formula & system & theory & remark & result \\
\hline
amorphous HfO₂ film surface with an areal OH density of 6.7/nm² & reaction HfCl4 → HfCl3* + Cl* at a full inhibitor layer of pinacolborane (bound by HBpin + H* → BC6H12O2* + H2; 3.3 per nm²), 1.19 nm² cell & optB88-vdW//r2SCAN+rVV10 & not checked against measurements; one patch of a glass that a learned potential made; the top may be a constrained point on the way into the layer & transition-state level, with the zero of energy at the separated reactants 2.72 eV; inhibitor-induced shift in transition-state energy (inhibited minus uninhibited surface, each at its best site) 4.72 eV \\
amorphous Al₂O₃ film surface with an areal OH density of 7.2/nm² & reaction O-H* + MoCl5 → O-MoCl4* + HCl at a full inhibitor layer of (dimethylamino)dimethyl(3,3,3-trifluoropropyl)silane (bound by SiMe2(C2H4CF3)(NMe2) + H* → SiC5H10F3* + C2H7N; 1.8 per nm²), 1.11 nm² cell & rev-vdW-DF2//r2SCAN+rVV10 & not checked against measurements; an unconfirmed saddle; one patch of a glass that a learned potential made; the slab has a lower form & transition-state level, with the zero of energy at the separated reactants 0.63 eV; ΔE‡ (from the adsorbed state) 1.17 eV; inhibitor-induced shift in transition-state energy (inhibited minus uninhibited surface, each at its best site) 1.64 eV \\
bare Pt(111) & reaction [C4H9O3P]H* + MoCl5 → [C4H9O3P]MoCl4* + HCl at a full inhibitor layer of butylphosphonic acid (bound by BuPO3H2 → PC4H10O3* + ½ H2; 4.8 per nm²), 1.67 nm² cell & optB88-vdW//r2SCAN+rVV10 & not checked against measurements; from a constrained structure, not a true saddle; the products lie above the transition state & transition-state level, with the zero of energy at the separated reactants -0.37 eV \\
bare (100) face of TiN & reaction LaCp3 → La(C5H5)2* + C5H5* (LaCp3 = tris(cyclopentadienyl)lanthanum) at a full inhibitor layer of aniline (bound by aniline → C6H6N* + ½ H2; 4.5 per nm²), 1.78 nm² cell & optB88-vdW//r2SCAN+rVV10 & not checked against measurements; a surface atom is drawn up, over an unknown barrier; from a constrained structure, not a true saddle & transition-state level, with the zero of energy at the separated reactants 6.98 eV; inhibitor-induced shift in transition-state energy (inhibited minus uninhibited surface, each at its best site) 7.81 eV \\